compound & symmetry & case & theory & remark & result \\
\hline
Sb adatom on freestanding monolayer β-antimonene & - & - & dielectric-dependent range-separated hybrid r2SCAN & a charge is only barely stable; such values missed their lab check & (+1/0) charge transition level above the VBM 0.12 eV; (+1/0) charge transition level below the CBM 2.40 eV; ε(+1/0) vs. vacuum -5.50 eV \\
otherwise clean (110)-oriented AlSb surface & - & reaction C2H5* + H* → C2H6(g) (recombinative desorption) at two bonded surface atoms (Al-C2H5 and Sb-H), 1.61 nm² supercell & transition-state theory on HSE06-D3(BJ)//r2SCAN+rVV10 & r2SCAN+rVV10 missed its lab check on barriers & log10[k(400 °C)/s⁻¹] 3.9; log10[k(550 °C)/s⁻¹] 5.5; log10[k(700 °C)/s⁻¹] 6.6 \\
Li/Ta co-substituted wurtzite GaN with cation-site fractions of 16.7% Li and 16.7% Ta & - & relaxed lattice parameters and positions (zero stress), one Ga$_{32}$Li$_{8}$Ta$_{8}$N$_{48}$ SQS, no configurational averaging & r2SCAN+rVV10 & - & ECN of Ga 3.8; average bond distance of Ga to its bonded neighbors 1.938 Å; ECN of Li 3.7; average bond distance of Li to its bonded neighbors 2.032 Å; ECN of Ta 3.9; average bond distance of Ta to its bonded neighbors 1.949 Å \\
MoN (molybdenum mononitride) & Pnma, no. 62 & La$_{\mathrm{Mo}}$, element-rich limits at μ$_{i}$ = μ$_{i}$(pure element) or where a vacancy formation energy reaches zero, other compounds neglected & DFT (r2SCAN) & not checked against measurements; the perfect host can distort, which makes this less sure & solution energy of La under Mo-rich conditions, relative to bulk La 1.93 eV; solution energy of La under N-rich conditions, relative to bulk La 0.91 eV \\
β-Si$_{3}$N$_{4}$(0001) with a mixed termination of 6.0 NH and 6.0 F per nm² & - & etch step (*N)2SiF2 + CH3F(g) → (*N)SiF3 + *N(CH3) (CH3F breaking the Si-N back bond; once the site has reacted with 1 HF; the site also has a dative bond to *NH2), cell area 1.50 nm² & HSE06-D3(BJ)//r2SCAN+rVV10 & one edge is a state of the slab's back & calculated pre-reaction bandgap of the thin slab with surface states 5.00 eV; vacuum-aligned HOMO level of the starting slab -7.13 eV; LUMO level of the slab before the etch step (E$_{vac}$ = 0) -2.13 eV; calculated electronic gap of the thin slab model at the TS geometry, counting surface states 2.55 eV; calculated post-reaction thin-slab bandgap (products adsorbed, surface states included) 4.99 eV \\
zircon-type ZrSiO$_{4}$ & - & F$_{\mathrm{O}}$–F$_{\mathrm{O}}$ complex, charge +1, spin 1/2, about C2 symmetry, nucleus: Zr with 6 O at 2.14 to 2.33 Å and 2 F at 2.32 Å, with the most spin & r2SCAN on HSE06 geometries & not checked against measurements; this charge is never the stable one & quadrupolar coupling constant of ⁹¹Zr -27.7 MHz \\
shorted ZnO thin-film capacitor (wurtzite structure, (0001) orientation) with WN(0001) electrodes terminated by tungsten & - & 8 cation planes thick, NiAs-type WN strained to fit the film, single domain, at the interface that the polarization points toward & r2SCAN+rVV10 & not checked against measurements; an interface reacted; the film reconstructed here & distance along the interface normal from the film's last cations to the 1st electrode layer 2.27 Å; first-layer buckling of the electrode 0.08 Å; areal Bader charge density of the nearer half of the electrode 3.58 e/nm²; mean Bader charge on the outermost oxygen atoms of the film -1.19 e; maximum height of the film's O atoms above its outermost cation plane 1.02 Å \\
HfSi$_{2}$ (hafnium disilicide) & Cmcm, no. 63 & substrate-free layer, 0.47 nm thick, parallel to the (110) plane, 8-layer slab, Si-terminated on both sides, outermost Si–Si interlayer spacing 0.38 Å before relaxation, transport along [1$\bar{1}$0] at 300 K & PBEsol on rescaled r2SCAN geometries & not checked against measurements & ballistic conductance per unit width for a Fermi level shift of -0.2 eV 2.35 G₀/nm; ballistic conductance per unit width for a Fermi level shift of -0.1 eV 2.37 G₀/nm; ballistic conductance per unit width for a Fermi level shift of +0.1 eV 2.46 G₀/nm; ballistic conductance per unit width for a Fermi level shift of +0.2 eV 2.65 G₀/nm \\
a free-standing (010) film of 10 cation layers cut from θ (C2/m) Al2O3 & - & indexed on a 11.8 × 2.9 × 5.6 Å cell, with 3 HF taken up on each face per 64 Å² cell & r2SCAN on r2SCAN+rVV10 geometries & not checked against measurements & surface energy σ (mean of both faces, relative to the crystal and free HF at 0 K) 0.16 J/m^2; excess energy over the bulk corundum-type α phase (space group R$\bar{3}$c) and isolated HF at 0 K 86.6 meV per cation; energy above α (corundum, R$\bar{3}$c) of the parent bulk crystal 54.6 meV per cation; ΔE$_{ads}$ per HF vs. the bare slab (exothermic if negative) -2.332 eV \\
O$_{2}$ molecule at an interstitial site in amorphous InGaZnO with an In:Ga:Zn ratio of 5:1:3 & - & averaged over sites neighbouring voids & HSE06 (relaxed in HSE06) & a learned potential made the glass; not checked against measurements, and a related check on crystals missed & correlation energy U including structural relaxation 0.48 eV \\
OH-terminated anatase TiO$_{2}$(001) with 4.7 terminal OH groups per nm² & - & reaction O-H* + O-Ti(OEt)3* → (O)2Ti(OEt)2* + EtOH (later ligand exchange; following O-H* + Ti(OEt)4 → O-Ti(OEt)3* + EtOH; the grafted Ti is bonded to one O and one OH of the surface), 1.28 nm² supercell & transition-state theory on ωB97M-V//r2SCAN+rVV10 & r2SCAN+rVV10 missed its lab check on barriers; a higher saddle may lie on the way; a lower path may exist; the products lie above the transition state & log10[k(100 °C)/s⁻¹] 2.4; log10[k(200 °C)/s⁻¹] 4.8; log10[k(300 °C)/s⁻¹] 6.4; log10[k(400 °C)/s⁻¹] 7.5 \\
gas-phase ligand exchange Rh(EtCp)(cod) + AlCl3 → Rh(cod)Cl + Al(EtCp)Cl2 & - & cod: 1,5-cyclooctadiene & ωB97X-D3(BJ) & - & S(TS) − ΣS(isolated starting reactants) at 298 K and 1 bar for step 1 of 2 on the singlet path -187.7 J/(mol K); change in zero-point energy from the free reactants to the transition state of step 1 of 2 on the singlet surface 3.0 kJ mol⁻¹ \\
Rh(CH$_{2}$CHCH$_{2}$)(CO)$_{2}$ adsorbed on (110)-oriented, Al/Rh-terminated RhAl after prior adsorption of 5.9 CH$_{3}$ per nm² & - & supercell area of 1.01 nm² & rev-vdW-DF2 & - & net atoms-in-molecules (AIM) charge of the adsorbate -0.73 e; ΔΦ (after minus before adsorption) -0.28 eV; wavenumber of the stiffest harmonic adsorbate mode 3141 1/cm \\
dangling bond on a Ga atom back-bonded to two Sb and one O, near the interface between Al$_{2}$O$_{3}$ and GaSb(001) terminated by Ga & - & 0.2 Å into the GaSb from interface 1, the upper cation-terminated (001) face of GaSb against Al2O3, total charge 0, reaction: Ga• + HF → Ga-F + H & hybrid DFT (HSE06) & one path at one site in one model; the released atom ends up bonded, not free; an end point may not be fully relaxed; the path dips below its start; the reactants have a lower arrangement; the products have a lower arrangement; not checked against measurements & ΔE$_{rxn}$ -0.19 eV \\
zinc blende gallium(III) phosphide & - & Te$_{\mathrm{P}}$–Si$_{\mathrm{Ga}}$ complex, lowest-energy configuration for each charge state & hybrid DFT (HSE06) & not checked against measurements & relaxation volume ΔV$_{rel}$ of the 0 charge state 12.0 Å^3; formation energy sensitivity to equibiaxial tensile strain in the (001) plane for the defect with charge 0, ∂E$_{form}$/∂ε -75 meV/%; minimum ∂E$_{form}$/∂ε over orientations, uniaxial tension along [110] with lateral relaxation, charge state 0 -50 meV/%; rate of change of the formation energy with uniaxial-stress tensile strain along [110], q = 0, highest value over orientations -24 meV/% \\
Zr(CH$_{3}$)Cl$_{3}$ adsorbed on the ZrAl$_{3}$(110) surface, D0₂₃ structure, Al-terminated & - & - & rev-vdW-DF2 & this method missed its lab check & formation energy referenced to solid Zr and gas-phase CH$_{4}$, HCl and H$_{2}$ -5.85 eV \\